Computed values

Task: estimate the r²SCAN+rVV10 result for orthorhombic Ba4In2O7 (Cmcm, orthorhombic).
Answer: nearest-neighbour bond length d(In–O) 2.06 Å and nearest-neighbour bond length d(Ba–O) 2.49 Å

Q: What does r²SCAN give for cubic LaMn4As12 (Im-3, cubic)?
A: The smallest arsenic–arsenic separation d_min is 2.48 Å, the nearest-neighbour bond length d(Mn–As) is 2.50 Å and the nearest-neighbour bond length d(La–As) is 3.24 Å.

Q: What does r²SCAN+rVV10 give for triclinic C20H11F2NO2 (P-1, triclinic)?
A: The nearest-neighbour bond length d(C–H) is 1.08 Å, the nearest-neighbour bond length d(C–O) is 1.20 Å, the nearest-neighbour bond length d(C–F) is 1.34 Å, the nearest-neighbour bond length d(C–N) is 1.34 Å and the smallest carbon–carbon separation d_min is 1.37 Å.

Q: What does r²SCAN give for monoclinic Na2Ag2HfSe4 (C2/m, monoclinic)?
A: The nearest-neighbour bond length d(Ag–Se) is 2.59 Å, the nearest-neighbour bond length d(Hf–Se) is 2.72 Å and the nearest-neighbour bond length d(Na–Se) is 2.95 Å.

Task: estimate the r²SCAN+rVV10 result for monoclinic C10H21Br2N3 (P21, monoclinic).
Answer: nearest-neighbour bond length d(H–N) 1.05 Å, nearest-neighbour bond length d(C–H) 1.08 Å, nearest-neighbour bond length d(C–N) 1.33 Å, smallest carbon–carbon separation d_min 1.36 Å and nearest-neighbour bond length d(H–Br) 2.20 Å

Q: What does r²SCAN+rVV10 give for rhombohedral Na4Bi3MnSe8 (R-3m, rhombohedral)?
A: The nearest-neighbour bond length d(Mn–Se) is 2.70 Å, the nearest-neighbour bond length d(Bi–Se) is 2.92 Å and the nearest-neighbour bond length d(Na–Se) is 2.95 Å.

Task: estimate the r²SCAN+U result for triclinic AgCoF3 (P-1, triclinic).
Answer: nearest-neighbour bond length d(Co–F) 2.03 Å and nearest-neighbour bond length d(Ag–F) 2.39 Å

Task: estimate the r²SCAN result for tetragonal Cr3PtN (P-4m2, tetragonal).
Answer: nearest-neighbour bond length d(Cr–N) 1.97 Å and nearest-neighbour bond length d(Cr–Pt) 2.73 Å